Simulation summary

α-cristobalite SiO₂(101) with 4.9 Q3 silanols per nm², etch step (*O)2SiF2 + CF2(g) → (*O)SiF2-CF2-*O (CF2 inserting into the Si-O back bond; once the site has reacted with 1 HF), 1.63 nm^2 surface supercell by r2SCAN+rVV10 -> ZPE correction to the activation energy from the adsorbed state 0.02 eV, zero-point energy correction to the transition-state energy, relative to the separated reactants 0.07 eV, zero-point energy correction to the pre-reaction adsorption energy 0.05 eV, ΔE_ZPE for the reaction, from isolated reactants to product 0.11 eV
otherwise clean Si(001)-2×1 with an in-plane strain of +1.5%, reaction SiH3* → SiH2* + H* (decomposition of an adsorbed fragment; the group's H moves to a surface Si atom that is three or more bonds from its site, and its Si atom bonds to a surface Si atom that is two bonds from its site) at the two atoms of one dimer (Si-SiH3 and Si-H), periodic surface cell, 2.44 nm² by r2SCAN+rVV10 (remark: a bare dimer is flat rather than buckled in some state; on this stretched face a flat dimer may be lower) -> zero-point correction to the activation barrier -0.11 eV, ΔE_ZPE of the reaction 0.02 eV